DFT results

zinc oxide (ZnO), Ga atom occupying a Zn lattice site, direction-averaged, q = +1, n_def = 1e20 cm⁻³, carrier-phonon scattering not included by r2SCAN + T-matrix and Boltzmann transport (remark: this method missed its lab check on dopants that give free carriers; the defect's scattering is probably a little low) -> phonon thermal conductivity at room temperature with defect-induced force-constant changes but no mass difference 43.9 W/(m·K)
diniobium nitride (Nb2N) (P-31m, no. 162), Co diffusion by exchange with a vacancy, substitutional on the Nb site, paired with V_Nb by optB86b-vdW on r2SCAN geometries (remark: not checked against measurements; a lower path may be missing; activation energies built on it missed their lab check) -> migration barrier within the (001) plane 2.72 eV, upper bound on the barrier to 3D long-range migration, Em 3.07 eV, highest transition-state energy among the impurity hops, referenced to the ground-state impurity–vacancy complex 1.97 eV
O-site N in amorphous In-Ga mixed oxide ([In]:[Ga] = 2:1), EF = EC, relative to ½N2 and ½O2, O site with In neighbors at 2.08, 2.14, 2.15 and 2.40 Å in the pristine host by DD-PBE0 (remark: a learned potential made the glass; not checked against measurements, and a related check on crystals missed; one site in one model) -> E_f (q = +1) 6.33 eV, E_f (q = -1) 3.84 eV
CH2CO* → CH2C* + O* on Rh(211) by r2SCAN+rVV10//rev-vdW-DF2 (remark: not checked against measurements; the slab's lower magnetic state isn't used) -> reaction energy with each species adsorbed separately -0.20 eV
freestanding (001)-oriented monoclinic ZrO2 (P21/c) thin film with a thickness of 6 cation layers, 27 Å² surface cell, 1 HF added to each of the top and bottom faces by r2SCAN+rVV10 (remark: not checked against measurements) -> average bond length of surface OH bridging 2 metal atoms 2.18 Å, average Bader charge on surface OH groups coordinated to 2 metal atoms -0.69 e
the gas-phase dissociative electron attachment e⁻ + AlH3(OH2) → AlH2(OH2)⁻ (as loosely held pieces) + H by CCSD(T)//ωB97X-D3(BJ) (remark: not checked against measurements) -> thermochemical threshold at 0 K 2.77 eV
Si–Ge bond cleavage in SiH(GeH3)2-GeH3 (a cluster model of SiGe) by HF2⁻ in aqueous solution, plus 3 explicit H2O, etchant conc. 1 M, proceeding associatively by LC-ωPBE-D3(BJ)/SMD//B3LYP-D4 (remark: this method missed its lab check; the change with temperature is unreliable; rough, as its top isn't a saddle; ωB97M-V's barriers for Ge and SiGe are far above those from measured etch rates) -> log10(k_Eyring/s⁻¹) per bond at 80 °C with 1 mol/L etchant -5.8
HCOOH on Si(111) terminated by one H atom per surface Si atom, molecularly adsorbed at 0.87 per nm² by RPBE-D3//r2SCAN+rVV10 (remark: not checked against measurements) -> adsorbate binding energy Eb (more negative = stronger binding) -0.17 eV
Ru(acac)2(CO)2 adsorbed on Al-terminated RuAl(100), acac: acetylacetonate by r2SCAN+rVV10//rev-vdW-DF2 (remark: the same calculation in rev-vdW-DF2 missed its lab check) -> adsorption energy ΔE_ads (exothermic negative) -3.89 eV, formation energy ΔEf with respect to solid ruthenium and gaseous CH4, H2O and H2 12.30 eV
gas-phase reaction SiH3N(CH3)2 + HCl → SiH3Cl + HN(CH3)2 by transition-state theory with Eckart tunneling on CCSD(T)//ωB97X-D3(BJ) (remark: the same calculation in ωB97M-V missed its lab check on rates; overstated, as the saddle lies below the reactants) -> log₁₀ of the rate coefficient in cm³ molecule⁻¹ s⁻¹ at 100 °C in the high-pressure limit -11.6, log₁₀ of the rate coefficient in cm³ molecule⁻¹ s⁻¹ at 200 °C in the high-pressure limit -12.1, log₁₀ of the rate coefficient in cm³ molecule⁻¹ s⁻¹ at 300 °C in the high-pressure limit -12.4, log₁₀ of the rate coefficient in cm³ molecule⁻¹ s⁻¹ at 400 °C in the high-pressure limit -12.6
P-substituted Ge (Fd-3m, dopant site fraction 3.12%, dopant density 1.4×10²¹ cm⁻³), neutral dopants on a regular lattice, r2SCAN cell of the dopant-free crystal, SOC off, L valley used for the CBM by TASK on r2SCAN geometries (remark: not checked against measurements) -> cell volume times rms matrix element of the dopant potential between conduction states separated by 1.11 Å⁻¹ and lying 0.03 eV from the band edge 44 eV Å³
IGZO (InGaZnO4) (P2/m, no. 10), Fe atom occupying a Ga lattice site, chemically ordered cations, lowest-energy relaxed structure in each charge state by HSE06 (remark: not checked against measurements) -> relaxation volume ΔV_rel of the 0 charge state 1.5 Å3